{"formula": "clean amorphous InGaZnO4 surface", "case": "Ga atom (bonded to 3 C, and to O of the surface) of intact adsorbed GaMe3, adsorbed at an areal density of 0.86/nm²", "xc": "r2SCAN ΔSCF on r2SCAN+rVV10 geometries", "remark": "its lab check passed, but had no case like this; one small patch, and a learned potential made the glass; its calibration, in a metal, may not carry over; at best metastable, as a reacted form is lower", "core-level Ga 2p3/2 binding energy (from the vacuum level of the adsorbate-free surface, calibrated to one measured line) [eV]": 1122.20}